DFT results

[MACE-MPA-0 (machine-learned potential)] PtCu3As2 [P-4m2]: incompressibility = 112 GPa